Calculations on orthorhombic ordered KTa0.5Nb0.5O3 [Pmm2] with r2SCAN (remark: doubtful: it includes the strain energy of another functional's geometry) yield an energy of formation of -2.86 eV per atom.
Calculations on rhombohedral NbBPb2 [R3m] with PBEsol yield an energy of formation of 0.31 eV per atom.